{"formula": "Ga6P2As3Sb", "sg": "Cm", "xc": "DFT (PBEsol)", "lattice constant a [Å]": 17.38, "lattice constant b [Å]": 4.005, "lattice constant c [Å]": 8.019, "density [g/cm³]": 5.054, "mean distance to the nearest neighbour [Å]": 2.408, "β of the conventional cell [°]": 103.3}